DFT results

Within r2SCAN+rVV10, a (010) slab of Bi2Mg9Te6 in C2 is found to have a surface energy γ of 0.45 J m⁻².
Within r2SCAN, hexagonal WC in P-6m2 is found to have a ρ of 15.61 g/cm³, a cohesive energy of 7.97 eV atom⁻¹ and a N(EF) of 0.136 per eV per atom. Measurements on it find a density of 15.6 g/cm³ (ceramic, hot-pressed) and a cohesive energy of 8.31 eV per atom (hexagonal, atomization energy from thermochemical data at 298 K).
Within r2SCAN, Ti6IrCu in P4mm is found to have a ρ of 7.10 g/cm³, an energy above the convex hull of competing phases of 59 meV atom⁻¹, a cohesive energy of 5.18 eV atom⁻¹ and a N(EF) of 0.85 per eV per atom.
Within r2SCAN, Sc2CrMoN5 in P-1 is found to have a V/N of 11.3 Å^3/atom.
SnGeS3 in P2_1/c was studied in rev-vdW-DF2, where its ρ equals 3.90 g/cm³ and its energy above the convex hull of competing phases equals -12 meV atom⁻¹. Experiment gives SnGeS3 (P21/c) a density of 3.879 g/cm³ (monoclinic, calculated from X-ray cell).
InRhTiO5 in Cc was studied in r2SCAN, where its ρ equals 6.30 g/cm³, its energy above the convex hull of competing phases equals 86 meV atom⁻¹ and its cohesive energy equals 5.36 eV atom⁻¹.
Within r2SCAN+rVV10, MnSc2HfSe6 in P-31m is found to have a ΔHf of -1.62 eV atom⁻¹.
A (001) slab of LaCo2B2 in I4/mmm (no spin) was studied in r2SCAN, where its work function Φ equals 1.94 eV.